Computed values

| Crystal | Space group | Case | Method | Remark | Result | measured |
|---|---|---|---|---|---|---|
| Pd₂CuAg | P4/mmm | - | r2SCAN meta-GGA | - | occupation n_4d per Pd atom 9.5; normalized first moment of the occupied Pd 4d projected density of states about EF -2.25 eV; occupation n_3d per Cu atom 9.8; normalized first moment of the occupied Cu 3d projected density of states about EF -2.11 eV; occupation n_4d per Ag atom 9.8; normalized first moment of the occupied Ag 4d projected density of states about EF -4.31 eV | - |
| LuCd₂SbO₆ | R3 | - | r2SCAN meta-GGA | - | mn* parallel to the (001) plane 0.27 m0; effective mass of electrons along the crystallographic c axis 0.30 m0 | - |
| RbCN₃O₆ | P2₁/c | - | r²SCAN shifted to the HSE06 gap | - | RI (long-wavelength limit) 1.79; clamped-ion dielectric permittivity ε(∞) 3.21; RI at 589 nm 1.88; birefringence Δn at long wavelengths 0.202; Δn at 589 nm 0.235; V-number 11 | - |
| MnSn | P6/mmm | - | r2SCAN meta-GGA | - | V/N 20.1 A^3/atom | - |
| ZrIr₃B₂ | P6/mmm | - | r2SCAN meta-GGA | - | reflectivity (450 nm) 52 %; reflectivity (550 nm) 53 %; reflectivity (633 nm) 54 %; reflectivity (650 nm) 55 % | - |
| Na₂SrWF₈ | Pmmm | - | r²SCAN+U shifted to the HSE06 gap | - | RI (long-wavelength limit) 1.55; clamped-ion dielectric permittivity ε(∞) 2.39; RI at 589 nm 1.56; birefringence Δn at long wavelengths 0.024; Δn at 589 nm 0.029; V-number 51 | - |
| kesterite Ag₂ZnGeSe₄ | - | - | r2SCAN meta-GGA | - | second-order elastic constant C11 73.5 GPa; second-order elastic constant C12 49.5 GPa; second-order elastic constant C13 48.2 GPa; second-order elastic constant C33 63.0 GPa; second-order elastic constant C44 18.4 GPa; second-order elastic constant C66 25.3 GPa | - |
| Pm₂Br₅ | P2₁/m | - | r²SCAN+rVV10 | 4f levels left out | energy above the convex hull 0.0 meV/atom; volumetric mass density 5.42 g/cm3; net moment of the non-4f electrons 0.00 μB per formula unit | - |
| CaHg₂ | P6/mmm | - | r2SCAN meta-GGA | - | modulus of rigidity 20.3 GPa; Young's modulus of elasticity 53.1 GPa; ν 0.31; volumetric mass density 9.69 g/cm3; bulk modulus under hydrostatic loading 41.2 GPa; elastic anisotropy index Aᵁ 0.99 | - |
| Rb3GdF6 | C2/m | - | r2SCAN meta-GGA | - | valence-band effective DOS at 300 K 2.4e+21 cm⁻³; splitting between the top valence band and the next same-spin band 0.00 eV; energy separation between the spin-up and spin-down valence-band maxima 0.81 eV | - |
| Tl₂PaI₄Br₂ | C2/m | - | r²SCAN+rVV10 | - | mean Bader charge on thallium atoms 0.69 e; mean Bader charge on protactinium atoms 2.16 e; mean Bader charge on iodine atoms -0.57 e; mean Bader charge on bromine atoms -0.64 e | - |
| RuSbTe | P2₁ | recoil-free γ-ray resonance absorption by ruthenium-99 | r2SCAN meta-GGA | - | mean IS (vs. metallic Ru) -0.55 mm/s | - |
| Y2Fe2B2C | C2/m | - | r2SCAN meta-GGA | metallic, and in good metals electrons carry most of the heat | Pugh's ratio B/G 1.64; longitudinal wave speed cL 6.48 km/s; transverse elastic wave velocity vt 3.76 km/s; mean sound velocity vm 4.17 km/s; Debye temperature (ΘD) 523 K; lower limit of lattice thermal conductivity 1.4 W/mK | - |
| Mg₇Si₂O₈(OH)₆ | P6₃ | - | r²SCAN shifted to the HSE06 gap | - | index of refraction at 589 nm for light polarized perpendicular to the c-axis 1.62; refractive index for 589 nm light polarised parallel to the c-axis 1.63 | refractive index 1.638 (phase A, at 589 nm, least principal value), refractive index 1.64 (phase A, at 589 nm, middle principal value) |
| Hf₃Fe₈In | R3m | - | r2SCAN meta-GGA | - | occupation n_5d per Hf atom 3.2; normalized first moment of the occupied Hf 5d projected density of states about EF -2.33 eV; occupation n_3d per Fe atom 6.8; normalized first moment of the occupied Fe 3d projected density of states about EF -2.36 eV; occupation n_5s per In atom 1.2; normalized first moment of the occupied In 5s projected density of states about EF -6.62 eV | - |
| KAgZnCl₅ | C2/c | - | HSE06 hybrid DFT | - | maximum magnitude of the atomic-sphere moment μ(Ag) 0.35 Bohr magnetons | - |